First-principles data

Formula & Case & Functional & Bader charge of Hf (ground state) [e] & Change in the Bader charge of Hf (from the perfect crystal) [e] \\
\hline
baddeleyite-type HfO2 & complex of sulfur replacing oxygen and strontium replacing hafnium, charge -2, on the O site with 3 Hf at 2.04 to 2.14 Å, atom: Hf with 6 O at 2.03 to 2.23 Å and 1 S at 2.42 Å, 2.4 Å from the defect & r²SCAN & 2.53 & -0.12 \\